Calculated properties

[r2SCAN] ScSeS (C2/m), neutral missing scandium atom (v_Sc), 36-atom cell: average nearest-neighbor outward relaxation at the defect site = 0.011 angstrom, maximum atomic displacement in the host lattice = 0.262 angstrom
[PBEsol] Mn3Al2B2 (Cmmm), neutral missing manganese atom (v_Mn) (6-fold site), 35-atom cell, from the pure elements: energy of formation = 1.52 eV
[r2SCAN] Cs2NbBr2I4 (I4/mmm), bismuth substitutional on niobium (Bi_Nb), 1 in 4: cell length a = 8.295 angstrom, unit-cell parameter c = 11.21 angstrom, mean dopant–neighbour distance over the 6 closest atoms = 3.012 angstrom, per-atom volume change ΔV/V_0 = 2.721 %
[PBEsol] Co2NiCuAl4 (Pmm2): electronic DOS in a window of about ±0.4 eV centered on the Fermi energy = 0.423 states/eV per atom
[LDA] RuTlF6 (R-3m), (11-20) surface, 3.8 Å film: maximum spin magnetic moment on a single atom = 1.925 μB
[r2SCAN] ZrTaC, film, in (110) orientation,, about 9 Å thick (on the ordered crystal's own axes), with Si for the outermost C: electronic DOS in a window of about ±0.2 eV centered on the Fermi energy = 0.721 states/eV per atom
[LDA] HgTeSe2 (C2/m) (remark: doubtful: it relaxed to a cell whose proportions differ from the given one's by over 8%): volume = 25.6 Å³/atom
[r2SCAN+SOC] ZrZn3 (P63/mmc), neutral Zn-on-Zr antisite, 24-atom cell, Zn-rich: energy of formation = 0.94 eV
[HSE06] BaZn2Si2O7 (Cmcm), mercury substitutional on zinc (Hg_Zn), 8.33% Hg: computed widest DOS gap near the Fermi level E_F = 4.733 eV, computed ε(lowest unoccupied) − ε(highest occupied) = 4.733 eV
[r2SCAN] GaAl2Sb3 (P2), neutral Ga-on-Sb antisite (next to 3 Al and 1 Ga), 24-atom cell, from the pure elements: energy of formation = 1.93 eV
[HISS] CaNi2Ga2 (P4/nmm), (100) surface plane, 8.2 Å film: electronic DOS in a window of about ±0.2 eV centered on the Fermi energy = 0.429 states/eV per atom
[r2SCAN] In4Ga2PAs5 (Pmm2), neutral missing arsenic atom (v_As) (site 2 of 5), 24-atom cell, from the pure elements: energy of formation = 2.86 eV
[rVV10] TiSn3NbS10 (P3m1), neutral missing sulfur atom (v_S) (site 8 of 10), 45-atom cell: electronic DOS in a window of about ±0.4 eV centered on the Fermi energy = 0.340 states/eV per atom
[PBEsol] Sr3CaPd4P4 (Pmm2): volume = 20.9 Å³/atom
[HSE06] In2GaAl3P6 (C2): computed widest DOS gap near the Fermi level E_F = 2.250 eV, computed ε(lowest unoccupied) − ε(highest occupied) = 2.250 eV
[HSE06] Ba2BiNbO6 (R-3), neutral missing oxygen atom (v_O), 30-atom cell (remark: doubtful: a label or description may not fit the structure that was computed): average nearest-neighbor outward relaxation at the defect site = 0.141 angstrom
[HSE06] Zn3Ta2O8 (C2/c), phosphorus substitutional on oxygen (P_O) (site 4 of 4), 1 in 16: substitution energy = 5.54 eV
[N12] La3Y2GaSe4 (Cm): computed bandgap energy = 0.00 eV
[HISS] Ti2VGe2 (P4/mbm): electronic DOS in a window of about ±0.2 eV centered on the Fermi energy = 0.352 states/eV per atom
[PET-OMAD-S (machine-learned potential)] Ag2TcBr6, magnesium substitutional on silver (Mg_Ag) in a sheet, 1 in 8: substitution energy = -3.35 eV
[HSE06] YCuP (P-6m2), (11-20) surface plane, 7.8 Å film: electronic DOS in a window of about ±0.2 eV centered on the Fermi energy = 0.557 states/eV per atom
[r2SCAN] Ag3Cu5 (Cmmm): cell length a = 7.513 angstrom, b-axis length = 7.687 angstrom, unit-cell parameter c = 3.800 angstrom, mass density = 9.706 g/cm^3, nearest-neighbor distance averaged over all atoms = 2.642 angstrom, avg. distance from Ag to its 12 NNs = 2.696 angstrom
[r2SCAN+D3(BJ)+SOC] Y3PtAl3Ge2 (P-62m): heat of formation = -1.01 eV per atom
[HSE06] HfZr2Ti2N5 (I4mm), (110) surface plane, 4.4 Å film: electronic DOS in a window of about ±0.2 eV centered on the Fermi energy = 0.413 states/eV per atom
[r2SCAN] V2Fe3Al (P4/mmm): volume = 11.6 Å³/atom
[PBEsol] ordered Al0.5Ga0.5N (P3m1), (11-20) surface plane, 7.9 Å film: ionization potential (IP) = 5.74 eV
[SG4] InBiS2 (P2_1/m) (remark: doubtful: it includes the strain energy of another functional's geometry): heat of formation = -0.39 eV per atom
[vdW-DF-cx] TeSe5 (C2), neutral Te vacancy, 36-atom cell, Te-rich (remark: doubtful: it includes the strain energy of another functional's geometry): energy of formation = 1.08 eV
[r2SCAN] NiAs-type MgTe (P63/mmc), Au substituting for Mg, 1 in 24: cell length a = 4.208 angstrom, unit-cell parameter c = 6.858 angstrom, mean dopant–neighbour distance over the 6 closest atoms = 2.987 angstrom, per-atom volume change ΔV/V_0 = -0.075 %
[LDA] Zr2TiCo3Cu6 (Fmmm) (remark: doubtful: it includes the strain energy of another functional's geometry): ZrCoCu2–TiCoCu2 mixing energy (I4/mmm endmembers as reference) = 9.212 meV atom⁻¹
[r2SCAN] Ge2SeO3 (P2_1): volume = 18.2 Å³/atom
[rVV10] 1T-TiS2, selenium substitutional on titanium (Se_Ti), 1 in 9: electronic DOS in a window of about ±0.4 eV centered on the Fermi energy = 0.220 states/eV per atom